Computed values

When a cluster of 3 Ni atoms on a MoTe$_{2}$ monolayer (lowest-energy 3D or upright configuration) is calculated with r²SCAN+rVV10 (remark: an atom lies within the surface), the shortest Ni-Ni distance within the cluster is 2.23 Å, the shortest distance to a surface Te atom is 2.34 Å, the net Bader charge on the cluster is -0.62 e, the net Hirshfeld spin moment on the cluster is 0.0 μB and the adhesion energy against the free cluster frozen in this shape (positive if bound) is 6.47 eV.